Calculations on a (001) film of CoNiGeSi (about 9 Å thick (on the ordered crystal's own axes), with Pt for the outermost Co) with DFT-LDA yield a density of electronic states g(E) within roughly 0.2 eV on either side of the Fermi level of 0.461 states/eV per atom.